Calculated properties

Formula, Symmetry, Theory, Result, observed
LiMnPO4 (LMP), Cmcm, r2SCAN+U, calculated density 3.56 g/cm3; formation energy with respect to competing phases 17 meV/atom, "LiMnPO4 (lithiophilite, Pnma): density = 3.5 g/cm³"
CaSnZn, P63mc, DFT (PBE), E_f -0.52 eV atom⁻¹, -
F7Gd2Rb, P4/mbm, DFT (PBE), magnetic moment per atom 0.00 μB/atom, -
BiI3Se2Sn2, P21/c, r2SCAN+rVV10, magnetic moment per atom 0.00 μB/atom, -